MgIn$_2$Ga$_2$ (space group P4/mbm) was studied in r2SCAN, where its absorption cross section per unit volume of a small sphere in water from 400 to 700 nm equals 4.9 μm²/μm³ and its absorption cross section per unit volume of a small sphere in water from 700 to 1350 nm equals 1.4 μm²/μm³.
MnPt$_6$Zn (space group P4/mmm) was studied in r2SCAN, where its absorption cross section per unit volume of a small sphere in water from 400 to 700 nm equals 11 μm²/μm³ and its absorption cross section per unit volume of a small sphere in water from 700 to 1350 nm equals 3.9 μm²/μm³.
Within r2SCAN, La$_2$Rh$_4$Ga$_3$Sn (space group P$\bar{4}$m2) is found to have an absorption cross section per unit volume of a small sphere in water from 400 to 700 nm of 18 μm²/μm³ and an absorption cross section per unit volume of a small sphere in water from 700 to 1350 nm of 5.4 μm²/μm³.
ScPd2Au6 (space group C2/m) was studied in r2SCAN, where its absorption cross section per unit volume of a small sphere in water from 400 to 700 nm equals 16 μm²/μm³ and its absorption cross section per unit volume of a small sphere in water from 700 to 1350 nm equals 5.5 μm²/μm³.
Within r2SCAN, FeCoPdPt (space group I$\bar{4}$m2) is found to have an absorption cross section per unit volume of a small sphere in water from 400 to 700 nm of 12 μm²/μm³ and an absorption cross section per unit volume of a small sphere in water from 700 to 1350 nm of 4.1 μm²/μm³.
HfZn$_5$ (space group Cmmm) was studied in r2SCAN, where its absorption cross section per unit volume of a small sphere in water from 400 to 700 nm equals 14 μm²/μm³ and its absorption cross section per unit volume of a small sphere in water from 700 to 1350 nm equals 5.2 μm²/μm³.
Within r2SCAN, Sc$_3$Cu$_2$In (space group P4/mmm) is found to have an absorption cross section per unit volume of a small sphere in water from 400 to 700 nm of 19 μm²/μm³ and an absorption cross section per unit volume of a small sphere in water from 700 to 1350 nm of 9.0 μm²/μm³.
Within r2SCAN, PrPdPb (space group P-62m) is found to have an absorption cross section per unit volume of a small sphere in water from 400 to 700 nm of 12 μm²/μm³ and an absorption cross section per unit volume of a small sphere in water from 700 to 1350 nm of 4.2 μm²/μm³.
Within r2SCAN, SrCaCu4Al2 (space group P-6m2) is found to have an absorption cross section per unit volume of a small sphere in water from 400 to 700 nm of 43 μm²/μm³ and an absorption cross section per unit volume of a small sphere in water from 700 to 1350 nm of 4.6 μm²/μm³.
LaPtAs (space group I4$_1$md) was studied in r2SCAN, where its absorption cross section per unit volume of a small sphere in water from 400 to 700 nm equals 13 μm²/μm³ and its absorption cross section per unit volume of a small sphere in water from 700 to 1350 nm equals 5.1 μm²/μm³.
Sc$_5$GeO$_5$ (space group C2/m) was studied in r2SCAN, where its absorption cross section per unit volume of a small sphere in water from 400 to 700 nm equals 8.9 μm²/μm³ and its absorption cross section per unit volume of a small sphere in water from 700 to 1350 nm equals 10 μm²/μm³.
Within r2SCAN, Ni$_3$AuZn$_2$ (space group P4/mmm) is found to have an absorption cross section per unit volume of a small sphere in water from 400 to 700 nm of 24 μm²/μm³ and an absorption cross section per unit volume of a small sphere in water from 700 to 1350 nm of 4.8 μm²/μm³.
Within r2SCAN, LaNiZn$_{11}$ (space group C2/m) is found to have an absorption cross section per unit volume of a small sphere in water from 400 to 700 nm of 12 μm²/μm³ and an absorption cross section per unit volume of a small sphere in water from 700 to 1350 nm of 4.0 μm²/μm³.
ScAg$_2$Al (space group Fm$\bar{3}$m) was studied in r2SCAN, where its absorption cross section per unit volume of a small sphere in water from 400 to 700 nm equals 18 μm²/μm³ and its absorption cross section per unit volume of a small sphere in water from 700 to 1350 nm equals 5.8 μm²/μm³.
TiNiZn$_2$ (space group I4/mmm) was studied in r2SCAN, where its absorption cross section per unit volume of a small sphere in water from 400 to 700 nm equals 14 μm²/μm³ and its absorption cross section per unit volume of a small sphere in water from 700 to 1350 nm equals 5.6 μm²/μm³.
Zr10Sn3Bi3 (space group P-62m) was studied in r2SCAN, where its absorption cross section per unit volume of a small sphere in water from 400 to 700 nm equals 15 μm²/μm³ and its absorption cross section per unit volume of a small sphere in water from 700 to 1350 nm equals 5.2 μm²/μm³.